DFT results

According to r²SCAN on r²SCAN+rVV10 geometries, a surface Ni atom (bonded to 9 Ni, and to Zn of the adsorbate; level with the adsorbate-free surface's top heavy atom; one of 3 alike) beside the adsorbed product of the step ZnEt2 → ZnEt* + Et* on clean Ni(111) surface (adsorbate coverage of 1.20 per nm²) (remark: the product may have lower forms) has a Ni Bader charge (ground state) of -0.11 e, a QTAIM charge of Ni in the presence of the core hole, including the hole's charge of 0.08 e, an on-site spin magnetic moment μs of Ni (ground state, no core hole) of 0.60 μB and an on-site spin magnetic moment μs of Ni (XPS final state, with core hole) of -0.04 μB. According to r²SCAN on r²SCAN+rVV10 geometries, a surface Ni atom (bonded to 6 Si, and to Ti of the adsorbate; 1.3 Å below the adsorbate-free surface's top heavy atom; one of 2 alike) beside reacted TiI4 (split into I2Ti (on Ni and Si), I (on Si) and I (on Ni)) on clean NiSi(010) (Pnma setting, b the shortest axis) (adsorbate coverage of 0.89 per nm²) (remark: the thin slab distorts; the surface is metastable, as it has a lower form; other products may be lower) has a Ni Bader charge (ground state) of -0.41 e, a QTAIM charge of Ni in the presence of the core hole, including the hole's charge of -0.03 e and an initial-state ΔBE(Ni 2p3/2) range across like atoms (max − min) of 0.11 eV.